{"compound": "orthorhombic Ag3 F2 S1", "space_group": "Immm, No. 71", "method": "r²SCAN", "d_NN(Ag–F) [Å]": 2.32, "d_NN(Ag–S) [Å]": 2.50}
{"compound": "orthorhombic Ca3 In9 Mg2", "space_group": "Immm, No. 71", "method": "r²SCAN", "NN In–In separation [Å]": 2.86, "d_NN(Mg–In) [Å]": 2.95, "d_NN(Ca–In) [Å]": 3.39}
{"compound": "Y3Cu3Ga", "space_group": "C2/m", "method": "r²SCAN", "d_NN(Cu–Ga) [Å]": 2.44, "NN Cu–Cu separation [Å]": 2.50, "d_NN(Y–Cu) [Å]": 2.93}
{"compound": "tetragonal Ga2 Mg1 S4", "space_group": "P-42m, No. 111", "method": "r²SCAN", "d_NN(Ga–S) [Å]": 2.29, "d_NN(Mg–S) [Å]": 2.44}
{"compound": "orthorhombic Ir1 Se2", "space_group": "Pnma, No. 62", "method": "r²SCAN", "d_NN(Ir–Se) [Å]": 2.44}
{"compound": "orthorhombic In5 Mg6 Sr3", "space_group": "Immm, No. 71", "method": "r²SCAN", "NN In–In separation [Å]": 2.92, "d_NN(Mg–In) [Å]": 2.92, "d_NN(Sr–In) [Å]": 3.48}
{"compound": "hexagonal Ba1 Hg6 K1", "space_group": "P-6m2, No. 187", "method": "r²SCAN", "NN Hg–Hg separation [Å]": 3.22, "d_NN(K–Hg) [Å]": 3.50, "d_NN(Ba–Hg) [Å]": 3.52}
{"compound": "triclinic C15H13ClI2N2O3", "space_group": "P-1, No. 2", "method": "r²SCAN+rVV10", "d_NN(H–O) [Å]": 0.98, "d_NN(H–N) [Å]": 1.03, "d_NN(C–H) [Å]": 1.08, "d_NN(C–O) [Å]": 1.23, "d_NN(C–N) [Å]": 1.29, "NN C–C separation [Å]": 1.38}
{"compound": "MnAu6Ge", "space_group": "I4/mmm", "method": "r²SCAN", "NN Au–Au separation [Å]": 2.82, "d_NN(Mn–Au) [Å]": 2.83, "d_NN(Au–Ge) [Å]": 2.84}
{"compound": "rhombohedral Br2 La2 Pt1", "space_group": "R-3m, No. 166", "method": "r²SCAN+rVV10", "d_NN(La–Pt) [Å]": 2.96, "d_NN(La–Br) [Å]": 3.12}
{"compound": "tetragonal Ba1 La1 Mn2 S5", "space_group": "P4/mmm, No. 123", "method": "r²SCAN", "d_NN(Mn–S) [Å]": 2.34, "d_NN(La–S) [Å]": 2.99, "d_NN(Ba–S) [Å]": 3.36}
{"compound": "tetragonal As1 Ca1 Co2 Si1", "space_group": "I4mm, No. 107", "method": "r²SCAN", "d_NN(Co–Si) [Å]": 2.25, "d_NN(Co–As) [Å]": 2.32, "d_NN(Ca–As) [Å]": 3.06}
{"compound": "Sr6RhGa2", "space_group": "P-62m", "method": "r²SCAN", "d_NN(Sr–Rh) [Å]": 3.09, "d_NN(Sr–Ga) [Å]": 3.47}
{"compound": "monoclinic Np1 O12 Rb2 U3", "space_group": "C2/m, No. 12", "method": "r²SCAN+U", "d_NN(Np–O) [Å]": 1.94, "d_NN(U–O) [Å]": 1.98, "d_NN(Rb–O) [Å]": 3.08}
{"compound": "triclinic C16H12N2O5", "space_group": "P-1, No. 2", "method": "r²SCAN+rVV10", "d_NN(H–O) [Å]": 0.98, "d_NN(H–N) [Å]": 1.03, "d_NN(C–H) [Å]": 1.08, "d_NN(C–O) [Å]": 1.22, "d_NN(O–N) [Å]": 1.22, "NN C–C separation [Å]": 1.38}
{"compound": "rhombohedral In3 K3 O8 Pt1", "space_group": "R-3m, No. 166", "method": "r²SCAN", "d_NN(Pt–O) [Å]": 2.05, "d_NN(In–O) [Å]": 2.19, "d_NN(K–O) [Å]": 2.70}
{"compound": "tetragonal Al1 Au1 Sr1 Zn2", "space_group": "I4mm, No. 107", "method": "r²SCAN", "d_NN(Au–Al) [Å]": 2.52, "d_NN(Zn–Al) [Å]": 2.58, "d_NN(Sr–Au) [Å]": 3.38}
{"compound": "triclinic O1 Zn1 Zr6", "space_group": "P-1, No. 2", "method": "r²SCAN", "d_NN(Zr–O) [Å]": 2.20, "d_NN(Zr–Zn) [Å]": 2.70}
{"compound": "trigonal Cl6 Mn1 Rb1 Sb1", "space_group": "P312, No. 149", "method": "r²SCAN+U+rVV10", "d_NN(Mn–Cl) [Å]": 2.55, "d_NN(Sb–Cl) [Å]": 2.66, "d_NN(Rb–Cl) [Å]": 3.24}
{"compound": "monoclinic ordered Sn0.2Ge0.8Se", "space_group": "C2/m, No. 12", "method": "r²SCAN", "d_NN(Ge–Se) [Å]": 2.70, "d_NN(Sn–Se) [Å]": 2.94}
{"compound": "rhombohedral Ag8 Ca3 Sn1", "space_group": "R3m, No. 160", "method": "r²SCAN", "NN Ag–Ag separation [Å]": 2.78, "d_NN(Ca–Ag) [Å]": 3.17, "d_NN(Ag–Sn) [Å]": 3.26}
{"compound": "orthorhombic KF·2H2O", "space_group": "Pmc21, No. 26", "method": "r²SCAN+rVV10", "d_NN(O–H) [Å]": 0.98, "d_NN(H–F) [Å]": 1.70, "d_NN(K–F) [Å]": 2.68}
{"compound": "monoclinic Ag1 Fe1 Sc4", "space_group": "C2/c, No. 15", "method": "r²SCAN", "d_NN(Sc–Fe) [Å]": 2.57, "d_NN(Sc–Ag) [Å]": 2.85}
{"compound": "tetragonal Ga2 Ru2 Zn1", "space_group": "P4/mbm, No. 127", "method": "r²SCAN", "d_NN(Ru–Ga) [Å]": 2.50, "d_NN(Ru–Zn) [Å]": 2.54}
{"compound": "monoclinic Au1 Ba2 In3", "space_group": "Cm, No. 8", "method": "r²SCAN", "d_NN(Au–In) [Å]": 2.91, "NN In–In separation [Å]": 3.00, "d_NN(Ba–In) [Å]": 3.45, "d_NN(Ba–Au) [Å]": 3.50}
{"compound": "orthorhombic B7 La2 Re3", "space_group": "Pcca, No. 54", "method": "r²SCAN", "NN B–B separation [Å]": 1.68, "d_NN(Re–B) [Å]": 2.10, "d_NN(La–B) [Å]": 2.77}
{"compound": "triclinic As2 K1 O7 Tl1", "space_group": "P1, No. 1", "method": "r²SCAN", "d_NN(As–O) [Å]": 1.66, "d_NN(Tl–O) [Å]": 2.20, "d_NN(K–O) [Å]": 2.74}
{"compound": "monoclinic I4 Pa1", "space_group": "C2/c, No. 15", "method": "r²SCAN+rVV10", "d_NN(Pa–I) [Å]": 2.90}
{"compound": "monoclinic As2 Ge1 La6 Se3", "space_group": "C2/m, No. 12", "method": "r²SCAN+rVV10", "d_NN(La–Ge) [Å]": 3.02, "d_NN(La–As) [Å]": 3.03, "d_NN(La–Se) [Å]": 3.11}
{"compound": "Li5Cr2O8", "space_group": "P-1", "method": "r²SCAN+U", "d_NN(Cr–O) [Å]": 1.65, "d_NN(Li–O) [Å]": 1.92}
{"compound": "C36H26S4", "space_group": "P-1", "method": "r²SCAN+rVV10", "d_NN(C–H) [Å]": 1.08, "NN C–C separation [Å]": 1.37, "d_NN(C–S) [Å]": 1.74}
{"compound": "orthorhombic Ni2 Sn2 Ta1 Y1", "space_group": "Pmn21, No. 31", "method": "r²SCAN", "d_NN(Ta–Ni) [Å]": 2.42, "d_NN(Ni–Sn) [Å]": 2.52, "d_NN(Y–Ni) [Å]": 2.72}